{"formula": "Au diffusion along the Σ11 symmetric tilt grain boundary of fcc Rh with boundary plane (113) and tilt axis [1-10]", "xc": "PBEsol", "remark": "the same calculation in r2SCAN missed its lab check", "Au_Rh–V_Rh pair migration barrier along [1-10] [eV]": 1.24, "Au_Rh–V_Rh pair migration barrier along [33-2] [eV]": 2.16}